PBEsol run on CsRbLi2Se2 (P4mm) finished: enthalpy of formation = -1.20 eV per atom
HSE06 run on BaMg2As2 (Fddd, #70), cell parameters taken from BaMg2P2 finished: calculated bandgap energy = 1.40 eV
PBEsol run on Sc2InYN4 (P2/m, #10) finished: mean atomic volume = 12.3 A^3/atom
HISS run on Mg2Hg5Te7 (R3m, #160) finished: calculated minimum vertical band gap = 0.618 eV